Compound & Case & Method & Remark & Result \\
\hline
α-cristobalite SiO2(101) with a single-silanol density of 4.9 nm⁻² & band of the Mo-O stretch of O bonded to Mo (one mode per cell) at the reacting site before the step O-MoOCl3* + H2O → O-MoOCl2(OH)* + HCl (earlier: MoOCl4 binds at O-H and loses Cl as HCl), in-plane cell area of 1.6 nm² & PBEsol & - & ⟨d⟩ of the stretching bonds 1.658 Å \\
amorphous HfO2 with 6.7 OH/nm² & band of the O-H stretch of OH bonded to two Hf (the lower in wavenumber of 2 such; one mode per cell) at the reacting site after the step O-HfCl3* + H2O → O-HfCl2(OH)* + HCl (earlier: HfCl4 binds at O-H and loses Cl as HCl), in-plane cell area of 1.2 nm² & rev-vdW-DF2 & one small patch, and a learned potential made the glass; the product may have lower forms & ⟨d⟩ of the stretching bonds 0.979 Å \\
amorphous Si3N4 with 4.3 NH2 and 4.3 NH per nm² & band of the antisymmetric N-H stretch of NH2 bonded to Si (the higher in wavenumber of 2 such; one mode per cell) at the reacting site before the step N-H* + HfCl4 → N-HfCl3* + HCl, 1.2 nm² cell & r2SCAN+rVV10 & one small patch, and a learned potential made the glass & ⟨d⟩ of the stretching bonds 1.011 Å; Cartesian spring constant between the bonded atoms along the internuclear axis 41.9 eV/Å² \\
amorphous InGaZnO4 with 6.9 OH/nm² & band of the W-F stretch of F bonded to W (mixed with the W-O stretch of OH bonded to Ga and W; skeletal bend at W bonded to five F and two O; the 3rd highest in wavenumber of 3 such; one mode per cell) at the reacting site before the step O-WF5* + H2O → O-WF4(OH)* + HF (earlier: WF6 binds at O-H and loses F as HF), in-plane cell area of 1.2 nm² & PBEsol & one small patch, and a learned potential made the glass & ⟨d⟩ of the stretching bonds 1.919 Å \\
uncovered (0001) face of ruthenium & band of the C-H stretch of CH bonded to two C (one mode per cell) at the reacting site before the step C5H5* + H* → CpH (earlier: CpH dissociates at a bond to H), in-plane cell area of 1.0 nm² & rev-vdW-DF2 & - & ⟨d⟩ of the stretching bonds 1.103 Å \\
uncovered (111) face of rhodium & band of the symmetric Rh-Ti stretch of Ti bonded to two Cl and four Rh (mixed with the symmetric Ti-Cl stretch of Cl bonded to Rh and Ti; one mode per cell) at the reacting site after the step TiCl3* → TiCl2* + Cl* (earlier: TiCl4 dissociates at its bond to Cl), in-plane cell area of 1.0 nm² & rev-vdW-DF2 & the product may have lower forms & ⟨d⟩ of the stretching bonds 2.353 Å \\
OH-modified Si(111) with one Si–OH bond at every surface Si atom & band of the Si-O stretch of OH bonded to Si (4 modes per cell) at the reacting site after the step O-H* + SiMe3(NMe2) → O-SiMe3* + HNMe2, in-plane cell area of 1.2 nm² & PBEsol & an idealized termination; the product may have lower forms & ⟨d⟩ of the stretching bonds 1.684 Å \\
hydroxylated bixbyite In2O3(111) surface with 3.4 bridging OH/nm² & band of the symmetric In-O stretch of OH bonded to three In (mixed with the In-O stretch of OH bonded to Hf and In; one mode per cell) at the reacting site after the step O-H* + HfCl4 → O-HfCl3* + HCl, in-plane cell area of 1.8 nm² & r2SCAN+rVV10 & the product may have lower forms & ⟨d⟩ of the stretching bonds 2.281 Å; Cartesian spring constant between the bonded atoms along the internuclear axis 2.6 eV/Å² \\